HISS predicts that a near-interface V_Si at SiO2/4H-SiC(1-100) (3.8 Å inside the 4H-SiC as measured from interface 2, site with 4 bonds to C) (remark: one site in one model; the defect moves or rebonds away from this site; the same calculation in HSE06 missed its lab check) has a thermodynamic transition level ε(+2/+1) relative to the 4H-SiC valence band maximum of 1.38 eV, a thermodynamic transition level ε(+1/0) relative to the 4H-SiC valence band maximum of 2.19 eV and a thermodynamic transition level ε(0/-2) relative to the 4H-SiC valence band maximum of 2.65 eV.
TASK predicts that a near-interfacial O_i defect in the Al2O3-on-4H-SiC(0001) structure (0.4 Å into the amorphous Al2O3 from interface 2, the C face, (000-1), of 4H-SiC against Al2O3, bonded to 1 C + 2 Si at charge +2, bonded to 1 Al + 1 C at charge -2) (remark: one site in one model; a metastable level in HSE06; its depth differs with its charge; the same calculation in HSE06 missed its lab check) has a thermodynamic transition level ε(+2/+1) relative to the 4H-SiC valence band maximum of 0.31 eV.